First-principles data

compound, symmetry, method, formation energy [eV/atom], experimental value
Ag3Al9Cu, I4mm, r²SCAN+rVV10, -0.03, -
PbS, P4/m, r²SCAN, -0.60, PbS (Fm-3m): formation enthalpy = -100 kJ/mol (298 K)